Calculated properties

## Cu2ZnSnSe3Te (Cm), P substituting for Te, 1 in 4
HSE12 results
electronic DOS in a window of about ±0.4 eV centered on the Fermi energy: 0.202 states/eV per atom

## BiIn2Sb3Te9 (P1, no. 1)
LDA results
electronic DOS in a window of about ±0.4 eV centered on the Fermi energy: 0.311 states/eV per atom

## Cu2In2Sb (C2/m)
TM results
electronic DOS in a window of about ±0.4 eV centered on the Fermi energy: 0.398 states/eV per atom

## Co2Pt6Ni (Fmmm, no. 69), neutral point defect Co_{Pt} (next to 2 Co, 2 Ni and 8 Pt), cell size N_atoms = 27
r²SCAN results
electronic DOS in a window of about ±0.4 eV centered on the Fermi energy: 0.778 states/eV per atom
spin polarisation near the Fermi level: -49.38 %
net spin magnetic moment per cell: 23.6 μB
maximum local spin moment: 2.251 μB